* RuFeIr4 [Pmmm, orthorhombic]: hybrid DFT (HSE06) density of states N(E) averaged over approximately EF ± 0.4 eV 0.697 states/eV per atom, near-EF spin polarization -6.03 %, largest single-site spin moment (m_max) 3.491 μB
* Fe2Al (110) [I4_1/amd, tetragonal], 7.6 Å thick film: DFT-PBEsol net spin moment 1.46 μB/atom
* Ag4Cu [P4/mmm, tetragonal], magnesium-for-silver substitution (site 5 of 5), doped with 12.5% magnesium: DFT (LDA) density of states N(E) averaged over approximately EF ± 0.4 eV 0.282 states/eV per atom
* pyrite-type PtP2 [Pa-3], As substituting for P, 1 in 32: rSCAN (remark: doubtful: it includes the strain energy of another functional's geometry) ΔE_sub 0.45 eV
* BaPtZn3 [Cmc21]: N12 (remark: doubtful: it includes the strain energy of another functional's geometry) formation energy per atom -0.29 eV atom⁻¹
* Ag3Al [C2/c, monoclinic], neutral silver vacancy defect (next to 8 Ag and 4 Al), 32-atom simulation cell: DFT (LDA) density of states N(E) averaged over approximately EF ± 0.4 eV 0.303 states/eV per atom
* Ca2Zr3O8 (100) [C2/m, monoclinic], 15.7 Å thick film: SevenNet-l3i5 (machine-learned potential) surface formation energy 0.64 J/m^2
* HfAuAg [P4/nmm, tetragonal]: DFT-PBEsol density of states N(E) averaged over approximately EF ± 0.2 eV 0.455 states/eV per atom, polycrystalline shear modulus in the Voigt-Reuss-Hill approximation 54.14 GPa, aggregate Young's modulus Y (VRH) 144.1 GPa, C11 178.6 GPa, C12 129.5 GPa, C13 117.4 GPa
* VNi2Si3 [P-4m2, tetragonal]: MS-PBEl density of states N(E) averaged over approximately EF ± 0.4 eV 0.572 states/eV per atom
* Pt2Pd2Ni5 (100) [C2/m, monoclinic], 10.4 Å thick film: PET-OMat-S (machine-learned potential) surface formation energy 1.98 J/m^2
* Ti2TaGe2 [P4/mbm, tetragonal]: DFT-PBEsol density of states N(E) averaged over approximately EF ± 0.2 eV 0.448 states/eV per atom, polycrystalline shear modulus in the Voigt-Reuss-Hill approximation 103.9 GPa, aggregate Young's modulus Y (VRH) 257.7 GPa, C11 325.6 GPa, C12 112.8 GPa, C13 101.4 GPa
* Na2Li3SbO5 [Cm, monoclinic]: RPA@r2SCAN formation energy per atom -1.89 eV atom⁻¹
* ScMnCo2C [P4/mmm, tetragonal]: HSE12 calculated band gap 0.00 eV
* Ca4Pd2N [I4/mmm, tetragonal], phosphorus-for-nitrogen substitution, 1/5 substitution: hybrid DFT (HSE06) density of states N(E) averaged over approximately EF ± 0.4 eV 0.385 states/eV per atom
* K2MgZrSeS3 [Pm, monoclinic]: PET-MAD-S 1.6 (machine-learned potential) formation energy per atom -1.71 eV atom⁻¹
* Co2N [P-31m], (11-20) surface, 6.9 Å film: DFT-PBEsol (remark: doubtful) calculated band gap 0.00 eV
* Cs2CrF6 (110) [Fm-3m, cubic], 12.6 Å thick film: DFT-PBEsol work function Φ 5.62 eV
* Ca3Ag2 [P4/mbm]: OFR2 density of states N(E) averaged over approximately EF ± 0.2 eV 0.751 states/eV per atom
* Pt2Cu4Al9 [R3, rhombohedral], gold-for-platinum substitution (site 2 of 2), 1/4 substitution: HSE12s density of states N(E) averaged over approximately EF ± 0.4 eV 0.203 states/eV per atom
* Ca2ZrO4 (010) [Pbam, orthorhombic], 14.7 Å thick film: hybrid DFT (HSE06) EA 1.14 eV
* silver tetrabromomercurate [I-42m, tetragonal], neutral argon in an interstitial position, supercell size: 35 atoms, reference: pure elements: r2SCAN+D4 (remark: doubtful: it includes the strain energy of another functional's geometry) ΔEf 0.53 eV
* La6CuSe5 [C2/m, monoclinic]: DFT-PBEsol calculated band gap 0.00 eV
* Ta4VN5 [P-6m2], neutral V-on-Ta antisite (site 2 of 2), 40-atom cell: PBEsol+DMFT largest persistent d-electron local moment in the paramagnet 0.053 μB, maximum short-time (τ = 0) d-shell moment 1.691 μB
* Pt2PdSn6 [P-3m1], (10-10) surface, 7.9 Å film: DFT (LDA) (remark: doubtful: it includes the strain energy of another functional's geometry) surface formation energy 0.96 J/m^2
* Ta3Nb4Mo [Im-3m]: DFT (LDA) (remark: doubtful: it includes the strain energy of another functional's geometry) energy of mixing ΔE_mix (reference states: Ta3Mo5 and Ta3Nb5, both in space group Im-3m) 9.435 meV atom⁻¹
* Al8N7P [Cm], neutral Al vacancy (site 2 of 8), 32-atom cell, from the pure elements: MACE-MPA-0+D3(BJ) (machine-learned potential) ΔEf 4.39 eV
* La3Co2Ni4 [C2/m, monoclinic], yttrium-for-lanthanum substitution (site 2 of 2), 1/9 substitution: r2SCAN+rVV10+SOC ΔE_sub -0.26 eV
* Ti2PSe2 [R-3m]: rVV10 (remark: without LO-TO splitting) highest phonon wavenumber at q = 0 (without LO–TO splitting) 374 cm-1
* InGa4AlAs6 [P3, trigonal]: DFT (r2SCAN) density 5.087 g cm⁻³, mean nearest-neighbour (NN) spacing 2.467 Å, unit-cell parameter a 7.011 Å, c-axis lattice parameter 6.673 Å, mean bond length at the As site for 4-fold coordination 2.488 Å
* In3AlNP3 [Cm, monoclinic], neutral phosphorus vacancy defect (site 6 of 6), 48-atom simulation cell: DFT (r2SCAN) mean outward displacement of first-shell atoms from the defect site -0.138 Å, max. displacement of host atoms 0.297 Å
* YMn3Al4O12 [Im-3], Cd substituting for Mn, 1 in 6: hybrid DFT (HSE06) (remark: not the ground state) largest single-site spin moment (m_max) 3.842 μB
* Ca6ZrSe8 [Fm-3m, cubic]: HSE03 calculated largest eigenvalue gap in the neighborhood of the Fermi level 2.346 eV, calculated highest occupied to lowest unoccupied eigenvalue gap 2.346 eV